Computed values

crystal, symmetry, case, theory, remark, result
"aqueous conversion of [Ce(NO3)(OH)(H2O)6]⁺ (distorted tricapped trigonal prismatic, doublet, ligand bound by 2 O) to [Ce(NO3)(OH)(H2O)4]⁺ (pentagonal bipyramidal, doublet, ligand bound by 2 O)", -, "balanced by liquid water; ligand, in any protonation state: nitrate", LC-ωPBE-D3(BJ)/SMD//B3LYP-D4 with no outer waters, not checked against measurements, standard Gibbs free energy change at 25 °C -1.3 kJ/mol
wurtzite AlN, -, "Mn dopant on an Al site, orientation-averaged, defect charge +2, spin moment 2 μB, neglecting scattering by free electrons and holes", PBEsol (partly with r²SCAN force constants) + T-matrix and Boltzmann transport, the same calculation in r2SCAN missed its lab check on dopants that give free carriers; the defect's scattering is probably a little low; leaves out scattering by the defect's spin or reorientation, "κL at 300 K with 1 × 10¹⁷ defects/cm³ 312 W/(m K); κph (T = 300 K, n_def = 1 × 10¹⁸ cm⁻³) 309 W/(m K); kL (300 K, defect conc. 1e19 cm⁻³) 280 W/(m K); κL at 300 K with 1 × 10²⁰ defects/cm³ 172 W/(m K); lattice thermal conductivity κL (300 K, 1e21 defects/cm³) 67.5 W/(m K)"
gaseous Hacnac, -, name: 4-methylamino-3-penten-2-one, ωB97X-D3(BJ), -, minimum C-H bond length 1.090 Å; max. C-H bond distance 1.103 Å; shortest C–C bond length 1.384 Å; greatest internuclear distance between two C atoms bonded to each other 1.518 Å; minimum C-N bond length 1.343 Å; max. C-N bond distance 1.446 Å
"a-Si:H (10% H, H12Si108 cell)", -, "one H2 molecule, lowest-energy site in one cell, centered 2.29 Å from the nearest atom of the pristine glass, shortest H–H contact 2.27 Å", r²SCAN on r²SCAN+rVV10 geometries, not checked against measurements; a learned potential made the glass, E(host + dissolved gas) − E(host) − E(free gas) 0.09 eV
CF2 over W(110) half covered by a (2×1) O adlayer in threefold hollows, -, "non-dissociative adsorption, θ = 0.88 nm⁻²", r²SCAN+rVV10, "not checked against measurements; at best metastable, as a reacted form is lower in r2SCAN+rVV10", binding energy to the surface (negative if bound) -2.47 eV
shorted FeCAP made of (001)-oriented Pca21 Hf0.5Zr0.5O2 and Mo(110) electrodes, -, "8-cation-layer ordered-alloy film, bcc-Mo electrodes strained to the film lattice, monodomain, sharp interfaces, P relative to cubic fluorite, top interface with 1/2 extra F per terminal cation", LDA on r²SCAN+rVV10 geometries, not checked against measurements, "polarisation-induced change in mean electron barrier Δφn (both interfaces, up state minus down state) 0.23 eV; Eup − E_down per unit area -0.15 J m⁻²"
isolated Mn⁰–Te⁰ atom pair, -, "state: lowest found, ratio: interaction energy / unscreened nuclear repulsion energy", scalar-relativistic r²SCAN, not checked against measurements, interatomic screening function at 2.2 Å separation -0.000283
non-crystalline InGaZnO4, -, "O atom (bonded to 1 In, 1 Ga and 1 Zn; 3.06 Å from the defect) at an O vacancy holding one H (charge -1; as H on metal; the missing O was bonded to 3 In and 1 Ga; nearest metals In at 1.6 Å, In at 1.8 Å, In at 2.2 Å, Zn at 3.5 Å and Ga at 3.6 Å)", r2SCAN, "not checked against measurements; a learned potential made the glass; metals trap two of the electrons, and in HSE06 such forms are almost never as stable as charge +1; without the cell's charged background, about 0.2 eV higher per unit of positive charge; with the core hole its sign may differ", initial-state O 1s core-level binding energy shift relative to the O average in the defect-free film -0.04 eV; initial-state oxygen 1s core-electron binding energy minus that of the same atom without the defect 0.15 eV
bcc Mo Σ3 (112)[1-10] coherent twin boundary with Ti at the boundary, -, "replacing Mo, 2.74 solute atoms per nm²", LAK + Landauer transport, the same calculation in r2SCAN missed its lab check on pure metals' clean boundaries; the solute hardly binds there; the solute's site lies off the boundary plane; may not be converged, excess specific resistance relative to the clean boundary 0.117 fΩ m²; ASR (area-specific resistance) 0.793 fΩ m²; mean electron reflection probability 47.8 %; area-normalized Landauer conductance 0.6021 ×10¹⁵ S/m²
180° DW on (31-40) in wurtzite-type BeO, -, "array of kinks spaced 3.5 cells apart on an IDB*, wall moves as the kinks move", HSE06 on r²SCAN+rVV10 geometries, not checked against measurements; small changes of the gap are unreliable, "calculated bandgap (of a single domain, on the supercell's k-mesh) 9.65 eV; calculated bandgap (with the walls, on the supercell's k-mesh) 9.56 eV; VBM energy measured from the VBM of a single domain 0.07 eV; CBO relative to a single domain -0.02 eV"
elementary step CH2C(O)CHC(CH2)O* + O* → CH2C(O)CHC(CH)O* + OH* on Co(0001), -, -, harmonic transition-state theory on r²SCAN+rVV10//rev-vdW-DF2, the same calculation in rev-vdW-DF2 missed its lab check on barriers; its magnetic state may differ from rev-vdW-DF2's, "log₁₀(k1/s⁻¹), forward step, per site with θ = 1 for each adsorbed reactant, T = 200 °C -2.8; log₁₀(k1/s⁻¹), forward step, per site with θ = 1 for each adsorbed reactant, T = 300 °C 0.1; log₁₀(k1/s⁻¹), forward step, per site with θ = 1 for each adsorbed reactant, T = 400 °C 2.0; common logarithm of the rate constant of the back reaction in s⁻¹ per site, at 300 °C and unit coverages 1.9"
amorphous Ga2O3, -, "one H2 molecule, at one cell's bottleneck, in a ring of 5 Ga and 5 O atoms, centred 1.58 Å from the nearest atom of the undisturbed glass, closest contact H to O 1.95 Å, at the transition state", r²SCAN+rVV10, "a learned potential made the glass; bonds of the glass change; for the intact gas, which may also react with the glass", net charge of the molecule from Bader analysis -0.02 e; molecular bond length 0.746 Å; maximum host-atom displacement 0.85 Å; ΔE_strain of the amorphous host 0.95 eV
TiAl2, No. 65, "migration of a lattice Ti atom into a neighboring V_Ti site, 3.99 Å hop, jump vector (0, 0, 1) in fractional coordinates, a < b", RPBE + a wind-force scattering model, the same calculation in r2SCAN missed its lab check; its sign is often wrong in transition metals, "K (= Z*w·ρ, j ∥ jump direction, negative along the electron flow) -69 μΩ·cm"
diamond cubic Si, -, "interstitial O atom neighboring a substitutional Se atom, spin magnetic moments of 1 and 0 μB in charge states +1 and 0, respectively", DD-r²SCAN, such values missed their lab check, "energy released on relaxing charge state +1 from the equilibrium geometry of charge state 0 to its own 0.02 eV; Huang-Rhys parameter for charge state +1, from the relaxed geometry of charge state 0 0.75; effective vibrational quantum ħΩ at charge +1 along the generalized coordinate Q between charge states +1 and 0 29 meV; energy released on relaxing charge state 0 from the equilibrium geometry of charge state +1 to its own 0.02 eV; Huang-Rhys parameter for charge state 0, from the relaxed geometry of charge state +1 0.73; effective vibrational quantum ħΩ at charge 0 along the generalized coordinate Q between charge states +1 and 0 28 meV"
extra Cu atom in borophosphosilicate glass with 3 B and 2 P per 14 Si, -, "charge state +1, averaged over cells", HSE06 on r²SCAN geometries, not checked against measurements; the glass is a bond-switching model; a lower path may be missing, diffusion barrier for 10 Å of travel starting at the global-minimum site 1.76 eV
individual Co adatom on top of the second pseudomorphic Co layer on Cu(100), -, -, transition-state theory on PBEsol, not checked against measurements; the added element's arrangement is assumed, Γ_hop per path in the easiest direction at 25 °C 0.12 s⁻¹; Γ_hop per path in the easiest direction at 100 °C 62 s⁻¹; Γ_hop per path in the easiest direction at 250 °C 76000 s⁻¹; Γ_hop per path in the easiest direction at 400 °C 3.9e+06 s⁻¹